| compound | space group | functional | remark | result |
|---|---|---|---|---|
| ordered In0.2Al0.8P0.6As0.4 | Imm2 | LDA | - | hole effective mass (harmonic mean over directions) 0.287 mₑ; Hill shear modulus 43.24 GPa; VRH-averaged elastic modulus E 109.8 GPa; Poisson's ratio (Hill) 0.269; hardness (Vickers, empirical estimate) 6.529 GPa |
| Na2Li2ZrO4 | C2/m | LDA | doubtful | hole effective mass (harmonic mean over directions) 1.367 mₑ |
| ordered Ga0.5Al0.5As0.75Sb0.25 | Fmm2 | HSE06 | - | hole effective mass (harmonic mean over directions) 0.181 mₑ |
| Li2YSbTeSe3 | Pm | PBEsol | - | hole effective mass (harmonic mean over directions) 0.264 mₑ; highest phonon frequency at q = 0 for the cell used in the calculation 280.4 cm⁻¹; energy of mixing ΔE_mix (reference states: Li2YSbTe4 and Li2YSbSe4, both in space group P2/m) 18.88 meV atom⁻¹ |
| Cs2CdCl2Br2 | I4/mmm | r²SCAN+D3(BJ)-ATM | doubtful | hole effective mass (harmonic mean over directions) 2.887 mₑ |
| Cs2SiCl5Br | I4mm | PBEsol | - | hole effective mass (harmonic mean over directions) 1.475 mₑ; Hill shear modulus 6.14 GPa; VRH-averaged elastic modulus E 15.58 GPa; C11 21.32 GPa; C12 5.70 GPa |
| LaSi2NbO8 | I-4m2 | r2SCAN | doubtful | hole effective mass (harmonic mean over directions) 1.282 mₑ |
| RbBaF3 | R3c | PBEsol | doubtful | hole effective mass (harmonic mean over directions) 2.658 mₑ |